Computed values

When NaSrZnBi [No. 216] is calculated with r2SCAN, the mean electron mass is 0.22 m_e. When K$_2$ZrTiO$_6$ [No. 10] (superlattice, 2/2 stacking) is calculated with HSE06, the mean electron mass is 1.64 m_e. When MgZn$_3$Hg$_2$S$_2$Se$_4$ [No. 8] is calculated with PBEsol, the mean electron mass is 0.07 m_e. When NiPtO$_4$ [No. 164] (superlattice, 1/1 stacking) is calculated with r2SCAN, the mean electron mass is 1.16 m_e. We ran r2SCAN on ScAlTe$_3$ [No. 25] (superlattice, 2/2 stacking) and found that its mean electron mass is 2.62 m_e. When SrCaAg2AsP [P-3m1] (2 + 2 superlattice) is calculated with HSE06, the mean electron mass is 0.06 m_e. We ran PBEsol on LaGaTe$_2$ [No. 31] and found that its mean electron mass is 0.49 m_e. When K4Sn2Ge2As2SbP [Pm] (2 + 2 superlattice) is calculated with r2SCAN, the mean electron mass is 0.25 m_e.